Calculated properties

[SevenNet-l3i5 (machine-learned potential)] ordered TiS₀.₈Se₁.₂ (No. 12), C2/m-type order, 23% pairs of dissimilar atoms (remark: doubtful: it includes the strain energy of another functional's geometry): energy relative to the C2/m order with 53% unlike pairs = 0.797 meV/atom